Computed values

Q: What does DFT (PBEsol) give for Ti2TaMoNb2C6 in C2 (remark: doubtful: it relaxed to a cell whose proportions differ from the given one's by over 8%)?
A: The B0 is 314 GPa.